First-principles data

* ZrWC2 in R-3m, (10-14) facet: RPBE CO adsorption energy (RPBE) -0.70 eV
* Sn2SbTe in R-3m, (0001) facet: RPBE CO adsorption energy (RPBE) -0.01 eV, COOH adsorption energy (RPBE) 0.38 eV, DFT-RPBE adsorption energy of CO relative to that of COOH -0.39 eV
* TcIrAl3 in Cmcm, (010) surface: RPBE CO adsorption energy (RPBE) -0.76 eV
* MoNi20Zn2B6 in Fm-3m, (111) facet: RPBE CO adsorption energy (RPBE) -1.54 eV
* Y4BiSb3 in P63/mmc: RPBE (remark: −0.61 eV on another face) CO adsorption energy (RPBE) -1.86 eV
* Zr3Ir2C2 in R-3m, (0001) facet, slab: large: RPBE CO adsorption energy (RPBE) -1.43 eV
* AlTi7N8 in Fm-3m, (100) facet: RPBE CO adsorption energy (RPBE) -0.58 eV
* MgCuGa2 in Pnma, (110) facet: RPBE (remark: relaxed again to a volume 8% larger than its try's) CO adsorption energy (RPBE) -0.50 eV, carbon adsorption energy calculated with the RPBE functional 3.36 eV, energy of adsorption of C minus that of CO using the Hammer–Hansen–Nørskov revised PBE (RPBE) functional 3.85 eV
* Ti4Ge2N3 in P63/mmc, (0001) facet, slab: large: RPBE CO adsorption energy (RPBE) -0.09 eV
* YPd2Sn in Fm-3m, (110) surface: RPBE CO adsorption energy (RPBE) -1.02 eV
* Ga17As15 in I-43m, (110) surface: RPBE (remark: relaxed again to a volume 9% larger than its try's) CO adsorption energy (RPBE) -0.45 eV
* TlTi6O4N4 in P-1, (001) facet, slab: large: RPBE CO adsorption energy (RPBE) -0.03 eV
* Ir3Sb3Te8 in Cmcm, (010) facet: RPBE CO adsorption energy (RPBE) -0.01 eV, COOH adsorption energy (RPBE) 0.45 eV, DFT-RPBE adsorption energy of CO relative to that of COOH -0.46 eV
* KTi2As2O in I4/mcm, (001) facet, slab: large: RPBE CO adsorption energy (RPBE) -0.15 eV
* Ca2Ag17 in R-3m: RPBE (remark: relaxed again to a volume 8% larger than its try's) CO adsorption energy (RPBE) -0.32 eV
* TiNb2S6 in P63/mcm, (0001) facet: RPBE CO adsorption energy (RPBE) -0.01 eV, COOH adsorption energy (RPBE) 0.15 eV, DFT-RPBE adsorption energy of CO relative to that of COOH -0.16 eV
* Pt2ZnAl in P4/mmm, (111) surface: RPBE CO adsorption energy (RPBE) -0.68 eV
* AgBi2Te4 in C2/m, (001) facet: RPBE (remark: relaxed again to a volume 10% larger than its try's) CO adsorption energy (RPBE) -0.02 eV
* SmNi3Ge3 in I4/mmm, (116) surface: RPBE CO adsorption energy (RPBE) -1.35 eV, energy of adsorption of O minus that of CO using the Hammer–Hansen–Nørskov revised PBE (RPBE) functional 1.11 eV
* Pd5Bi2Te2 in P-6m2, (20-21) facet, slab: large: RPBE CO adsorption energy (RPBE) -1.04 eV
* Ru2PtGa4 in I4/mmm, (001) facet: RPBE CO adsorption energy (RPBE) -0.60 eV
* CaPdAs in I41md, (112) facet: RPBE CO adsorption energy (RPBE) -0.97 eV
* MnAg5In2 in Pmm2, (010) surface, slab: large: RPBE CO adsorption energy (RPBE) -0.71 eV
* Ni4B3 in Pnma, (013) surface: RPBE CO adsorption energy (RPBE) -1.34 eV
* La2Ir in R-3m, (0001) facet, slab: large: RPBE CO adsorption energy (RPBE) -0.68 eV
* TiRh3Al2 in P4/nmm, (001) facet: RPBE CO adsorption energy (RPBE) -0.78 eV